{"compound": "ZnGaS2Cl", "space_group": "P2/m", "system": "under an applied pressure of 4.5 GPa", "method": "PBE", "mean atomic volume [Å³/atom]": 19.3}
{"compound": "RhCo2", "space_group": "P-3m1", "system": "biaxially strained by -1% in the (0001) plane", "method": "PBEsol", "mean atomic volume [Å³/atom]": 11.5}
{"compound": "TaNbC", "space_group": "P3m1", "method": "AM05", "mean atomic volume [Å³/atom]": 13.7}
{"compound": "PdAu2Sn", "space_group": "P3m1", "system": "at 8 GPa", "method": "MACE-MPA-0 (machine-learned potential)", "mean atomic volume [Å³/atom]": 18.0}